Simulation summary

ordered Ba0.5Ca0.5Zn2O3 (C2/m, No. 12)
functional: HSE06
remark: doubtful: the cell and its end members may not have kept one structure
mixing enthalpy with respect to Immm BaZn2O3 and Immm CaZn2O3: 28.78 meV atom⁻¹